TiS2 [I41/amd], Pd substituting for Ti, 1 in 8
functional: PBEsol
substitutional energy: 3.75 eV

(101) tetragonal intermetallic Ti$_{5}$In$_{4}$Ga surface [P4/mmm], film thickness 11.6 Å
functional: r2SCAN
average nearest-neighbor distance ⟨d$_{NN}$⟩: 2.806 Å
film thickness (nucleus to nucleus): 10.95 Å
separation of the closest pair of atoms: 2.589 Å

tetragonal Hf$_{3}$Ti$_{4}$N$_{7}$ (hafnium titanium nitride) [I4mm], Zr substituting for Ti (Zr$_{Ti}$) (site 4 of 4), 12.5% Zr substitution
functional: WC
electronic DOS in a window of about ±0.4 eV centered on the Fermi energy: 0.388 states/eV per atom

(001) orthorhombic intermetallic VNi$_{3}$ surface [Pmmn], film thickness 8.7 Å
functional: HSE06
electronic DOS in a window of about ±0.2 eV centered on the Fermi energy: 0.566 states/eV per atom